| crystal | system | functional | remark | result |
|---|---|---|---|---|
| amorphous-phase In2O3 | nearest metal to an H on metal at interstitial H (charge -1) | r²SCAN ΔSCF | not checked against measurements; a learned potential made the glass; without the cell's charged background, about 0.2 eV higher per unit of positive charge; some sites aren't minima in HSE06; some sites include a lasting rearrangement of the glass; most sites probably have a lower form | In 3d XPS binding-energy shift from the element's average in the defect-free film (mean over 28 In-occupied sites) -0.14 eV; ΔEB(In 3d) relative to the In average in the defect-free film (minimum of 28 In sites) -0.51 eV; In 3d binding energy minus its mean over In atoms in the defect-free film, highest of 28 sites where the atom in question is In 0.30 eV; mean In 3d binding-energy shift of the 8 sites coordinated by 4 O and 1 H, referenced to the mean for In in the defect-free film -0.09 eV; mean In 3d binding-energy shift of the 16 sites coordinated by 5 O and 1 H, referenced to the mean for In in the defect-free film -0.21 eV; mean In 3d binding-energy shift of the 3 sites coordinated by 6 O and 1 H, referenced to the mean for In in the defect-free film 0.04 eV |
| perovskite-phase BaZrO3 with 1 scandium and 1 niobium co-substituted for zirconium in every 8 formula units | lowest-energy arrangement identified, zero stress, space group C2/m | r²SCAN+rVV10 | not checked against measurements; its symmetry isn't settled | avg. bond distance for Sc 2.117 Å; shortest Sc bond length 2.088 Å; effective coordination number (ECoN) of Sc 5.9; maximum Sc displacement from the ideal position 0.00 Å; maximum O displacement from the ideal position 0.11 Å |